Computed values

pyridine adsorbed on amorphous SiO2 with 4.1 F per nm², adsorbed without dissociation, 0.69/nm² by r2SCAN+rVV10 (remark: one small patch, and a learned potential made the glass; the surface is metastable, as it has a lower form) -> total Bader charge summed over the adsorbate atoms, net of nuclear charge 0.08 e, adsorption-induced vacuum level shift -1.17 eV
otherwise clean 2×1-reconstructed Si(001) with the first atom's dimer partner replaced by one Sb atom, reaction H* + H* → H2(g) (recombinative desorption) at neighbouring atoms of two dimers in one row (Si-H and Si-H), 2.36 nm² slab cell by transition-state theory on RPBE//r2SCAN+rVV10 (remark: r2SCAN+rVV10 missed its lab check on barriers; a bare dimer is flat rather than buckled in some state) -> log₁₀ of the first-order rate constant for barrier crossing at 400 °C, in s⁻¹ -1.2, log₁₀ of the first-order rate constant for barrier crossing at 600 °C, in s⁻¹ 2.3, log₁₀ of the first-order rate constant for barrier crossing at 800 °C, in s⁻¹ 4.5, log₁₀ of the first-order rate constant for barrier crossing at 1000 °C, in s⁻¹ 6.1
dissociative electron ionisation of isolated MoBr2(CO) (products: MoBr2, CO⁺, 2 e⁻) by CCSD(T)//ωB97X-D3(BJ) (remark: not checked against measurements) -> thermodynamic threshold energy at 0 K 15.03 eV
amorphous 10:1:1 indium-gallium-zinc oxide, O atom (bonded to 3 In and 1 Ga; 3.26 Å from the defect) at interstitial H (charge +1; as a hydroxyl; nearest metals In at 2.7 Å, In at 2.7 Å, In at 2.8 Å, In at 2.8 Å and In at 2.9 Å) by r2SCAN meta-GGA (remark: not checked against measurements; a learned potential made the glass; without the cell's charged background, about 0.2 eV higher per unit of positive charge; with the core hole its sign may differ) -> initial-state O 1s binding energy relative to the average for oxygen in the defect-free film -0.18 eV, O 1s binding energy shift without final-state effects, relative to the same atom in the absence of the defect 0.04 eV